Calculated properties

compound, symmetry, system, experiment, method, remark, result
rhombohedral Hf8C5N3, R-3m, "neutral carbon vacancy (site 1 of 3), 32-atom supercell", -, DFT-r2SCAN, -, mean outward shift of the defect site's first shell of neighbours 0.050 Å; largest shift of a host atom 0.052 Å
monoclinic MgBa2Si2O7, C2/c, "iron on the silicon site, 1-in-8 replacement", "MgBa2Si2O7 (phase not stated): band gap = 7.44 eV (approximate, host of Eu-doped phosphor, photoluminescence excitation)", r2SCAN+rVV10, -, computed widest gap near the Fermi level 1.089 eV; computed gap between filled and empty levels 1.089 eV
NiSe, R-3m, "sheet, 2 layers", -, rVV10, -, work function 4.85 eV
tetragonal MnLaNP, P4/nmm, "neutral phosphorus vacancy, 32-atom supercell", -, PBEsol+DMFT, -, largest lasting moment of a d shell in the paramagnet 2.051 μB; largest instantaneous moment of a d shell 2.633 μB
monoclinic Zr8CN2, C2/m, "(010) surface plane, 11.5 Å thin film", -, DFT-PBEsol, -, density of states within about 0.2 eV of the Fermi level 0.882 states/eV per atom
Ca2HgBr6, C2/m, -, -, r2SCAN+D3(BJ), doubtful, hole mass (harmonic mean over directions) 1.169 m_e
orthorhombic cobalt germanide (Co2Ge), Pnma, -, -, DFT-PBEsol, -, volume 11.1 Å³ per atom
rhombohedral calcium iridium silicide (Ca2Ir3Si), R-3m, "neutral calcium vacancy, 24-atom supercell", -, BEEF-vdW, -, density of states within about 0.4 eV of the Fermi level 0.775 states/eV per atom
monoclinic MgGe2I6, C2/m, "two-dimensional crystal, 1 ML", -, DFT-HSE06, -, computed band gap 3.01 eV
tetragonal TiNbMnRu intermetallic, P4mm, "(110) surface plane, 6.4 Å thin film", -, r2SCAN+rVV10, doubtful, net moment 0.39 μB per atom
Bi12O6GeS11, Cmm2, -, -, r2SCAN+rVV10, -, lattice constant a 5.593 Å; lattice constant b 16.72 Å; lattice constant c 14.11 Å
tetragonal uranium copper antimonide (UCuSb2), P4/nmm, "(101) surface plane, 3.9 Å thin film", -, PBEsol+SOC, -, "density of states within about 0.2 eV of the Fermi level 1.802 states/eV per atom; largest spin moment on one atom 2.086 μB; largest orbital moment on one atom, in size 3.437 μB"